DFT results

[RPBE ΔSCF on r²SCAN+rVV10 geometries] bare Pd(111), C atom (bonded to N and 2 C, and to Pd of the surface) of intact adsorbed aniline, coverage 0.95 per nm² (remark: not checked against measurements): core-level C 1s binding-energy shift (relative to C bonded to N and 2 C in gaseous aniline, after adding the adsorbate-free surface's work function) = -0.61 eV
[r²SCAN + one-dimensional multiphonon theory with HSE06 coupling] rutile titanium dioxide, substitutional copper impurity at the titanium site, N↑ − N↓ equivalent to 2 μB at q = -1 and 1 μB at q = -2 (remark: depends on the cell's size; from an extrapolated curve; such values missed their lab check badly, and real capture can be far faster): direct multiphonon capture cross-section at 300 K (electron capture at charge -1) = 2.3e-19 cm²
[DFT (PBEsol)] orthorhombic NiSi (nickel monosilicide) (space group Pnma, no. 62), randomly distributed Cl_Si substitutional defects, 24% of Si sites, equivalent to 12.0 per 100 total lattice sites (remark: a cell changed shape, which a film might not allow): typical distance from Cl to the nearest Cl = 3.10 Å, typical distance from Cl to the nearest Si = 2.98 Å, typical distance from Cl to the nearest Ni = 2.24 Å, typical distance from Si to the nearest Si = 2.64 Å, typical distance from Si to the nearest Ni = 2.25 Å, typical distance from Ni to the nearest Ni = 2.58 Å
[HSE06 on r²SCAN geometries] amorphous In-Zn mixed oxide with a molar In-to-Zn ratio of 5:1, In atom (neighbours O at 2.16, 2.16, 2.17, 2.20 and 2.22 Å; H at 1.85 Å; nearest metal Zn at 3.08 Å; 1.85 Å from the defect) at interstitial H (charge -1; as H on metal; nearest metals In at 1.9 Å, In at 1.9 Å, In at 3.1 Å, In at 3.3 Å and Zn at 3.4 Å) (remark: such values missed their lab check, which had only other elements; a learned potential made the glass; usually not the lowest form at this charge; the sign means little, as η is near 1): quadrupole coupling C_Q of ¹¹⁵In = -123 MHz, field-gradient asymmetry η = 0.93
[r²SCAN+rVV10 on r²SCAN geometries] clean Si0.5Ge0.5(100)-p(2×2) surface with buckled dimers, one impact of a neutral 25 eV Ar atom, incident along the normal, aimed at a point 0.1 Å from the highest atom, which is Ge, on a line that passes 0.09 Å from Ge at the top and 1.84 Å from Ge 1.7 Å below the top, slab at 0 K (remark: not checked against measurements; a longer run might end differently; one trajectory, not a mean): lasting energy change (of the relaxed slab and whatever left it, at rest, over the untouched slab and the free projectile) = 3.40 eV
[optB88-vdW//rev-vdW-DF2] the reaction CH3OH* → CH3* + OH* on Ru(0001) precovered with 11.8 F per nm², 1.02 nm² cell (remark: not checked against measurements): reaction energy (each species adsorbed separately) = 1.26 eV
[r²SCAN on r²SCAN+rVV10 geometries] glassy SrTiO3, reaction Ti-O + H2 → Ti-H + H-O of one molecule with one Ti-O bond, for one 1.98 Å Ti–O bond chosen for a low-energy transition state, attacked Ti bonded to 5 O, leaving O bonded to 3 Ti and 1 Sr at 96°, 107° and 156° to that bond (remark: barely checked against measurements; a learned potential made the glass; other bonds change too; probably about 0.2 eV too low, to judge by coupled cluster on molecules; the search is unsure in glasses with a metal; reducing the cations instead may be far more favourable; the attacked bond doesn't fully break): transition-state energy (relative to the free gas and the empty glass) = 0.85 eV
[optB88-vdW//rev-vdW-DF2] RhCl adsorbed on a MnP-type RhSi(011) slab (axes b < a < c), Si-terminated and precovered with 3.8 Cl per nm², supercell area of 1.58 nm² (remark: the same calculation in rev-vdW-DF2 missed its lab check on clean surfaces): formation energy (against Rh(s), HCl(g) and H2(g)) = -0.83 eV